DFT results

formula; system; functional; remark; ²H quadrupole coupling constant C_Q [MHz]; quadrupolar asymmetry
amorphous InGaZnO4 (cooled at 3 K/ps); "H atom (neighbours Ga at 1.60 Å (which has 4 O); nearest O at 2.48 and 2.48 Å) at an O vacancy holding two H (charge 0; as two H on metals; the missing O was bonded to 3 Ga; nearest metals Ga at 1.6 Å, Ga at 2.1 Å, Ga at 2.8 Å, Ga at 2.9 Å and Zn at 3.3 Å)"; HSE06 on r2SCAN geometries; "such values missed their lab check, which had only other elements; a learned potential made the glass; includes a lasting rearrangement of the glass"; 0.062; 0.30
amorphous indium gallium zinc oxide with an atomic ratio of In:Ga:Zn = 1:3:6; "H atom (neighbours Ga at 1.59 Å (which has 3 O), Zn at 2.05 Å (4 O); nearest O at 2.51 and 2.65 Å) at an O vacancy holding one H (charge +1; as H on metal; the missing O was bonded to 2 Ga and 2 Zn; nearest metals Ga at 1.8 Å, Ga at 2.3 Å, Zn at 2.3 Å, Zn at 2.5 Å and Zn at 3.2 Å)"; DFT-r2SCAN; "such values missed their lab check, which had only other elements; a learned potential made the glass"; 0.069; 0.22
amorphous In-Ga-Zn oxide (In:Ga:Zn = 1:3:2); "H atom (of a hydroxyl; nearest O at 0.966 and 2.44 Å; its O has Ga at 1.96 Å (which has 5 O), Zn at 2.21 Å (5 O)) at interstitial H (charge -1; as a hydroxyl; nearest metals Ga at 2.4 Å, Zn at 2.6 Å, In at 2.9 Å, Zn at 3.0 Å and Zn at 3.0 Å)"; LAK on r2SCAN geometries; "such values missed their lab check, which had only other elements; a learned potential made the glass; metals trap two of the electrons, and in HSE06 such forms are almost never as stable as charge +1; includes a lasting rearrangement of the glass"; 0.299; 0.09
amorphous indium gallium zinc oxide with an atomic ratio of In:Ga:Zn = 2:1:1; "H atom (of a hydroxyl; nearest O at 0.997 and 1.73 Å; its O has Zn at 2.06 Å (which has 5 O), Ga at 2.08 Å (5 O), In at 2.12 Å (6 O)) at interstitial H (charge +1; as a hydroxyl; nearest metals Zn at 2.5 Å, Ga at 2.5 Å, In at 2.6 Å, Ga at 2.7 Å and In at 2.8 Å)"; LAK on r2SCAN geometries; "such values missed their lab check, which had only other elements; a learned potential made the glass"; 0.198; 0.02
amorphous indium gallium zinc oxide with an atomic ratio of In:Ga:Zn = 3:1:2; "H atom (neighbours In at 1.98 Å (which has 4 O), In at 2.08 Å (5 O); nearest O at 2.53 and 2.58 Å) at an O vacancy holding one H (charge -1; as H on metal; the missing O was bonded to 3 In and 1 Zn; nearest metals In at 1.7 Å, In at 2.1 Å, In at 2.5 Å, In at 2.7 Å and Zn at 3.7 Å)"; LAK on r2SCAN geometries; "such values missed their lab check, which had only other elements; a learned potential made the glass; it may ionize in a larger cell; metals trap two of the electrons, and in HSE06 such forms are almost never as stable as charge +1"; 0.038; 0.14
amorphous indium gallium oxide with an atomic In:Ga ratio of 3:1; "H atom (neighbours Ga at 1.62 Å (which has 3 O), In at 2.01 Å (5 O); nearest O at 2.75 and 2.76 Å) at an O vacancy holding one H (charge +1; as H on metal; the missing O was bonded to 1 In and 2 Ga; nearest metals Ga at 1.7 Å, In at 2.2 Å, Ga at 2.4 Å, Ga at 2.7 Å and Ga at 3.5 Å)"; HSE06 on r2SCAN geometries; "such values missed their lab check, which had only other elements; a learned potential made the glass"; 0.069; 0.35